Calculated properties

Silicon incorporated on the vanadium sublattice (Si_V) in V2O11Se2 in No. 15 was studied in r2SCAN with HSE06 band edges, where its zero phonon line (hole capture at charge -1) equals 3.06 eV, its relaxation energy (hole capture at charge -1) equals 1.27 eV, its mean phonon energy (hole capture at charge -1) equals 82 meV, its classical barrier to nonradiative capture (hole capture at charge -1) equals 0.63 eV, its emission peak if radiative (hole capture at charge -1) equals 1.79 eV and its emission width at 300 K (hole capture at charge -1) equals 0.79 eV.